DFT results

When the reaction SiH3* → SiH2* + H* (decomposition of an adsorbed fragment; the group's H moves to a surface Si atom that is three or more bonds from its site, and its Si atom bonds to a surface Si atom that is two bonds from its site) at the two atoms of one dimer (Si-SiH3 and Si-H) on otherwise clean 2×1-reconstructed Si(001) under an in-plane strain of −3.0% (2.22 nm² simulation cell) is calculated with transition-state theory on r2SCAN+rVV10 (remark: this method missed its lab check on barriers; a state with two lone dangling bonds may have a lower, spin-polarized form), the log10 of the rate constant of crossing the barrier in s⁻¹ (400 °C) is 3.6, the log10 of the rate constant of crossing the barrier in s⁻¹ (600 °C) is 5.4, the log10 of the rate constant of crossing the barrier in s⁻¹ (800 °C) is 6.6 and the log10 of the rate constant of crossing the barrier in s⁻¹ (1000 °C) is 7.4.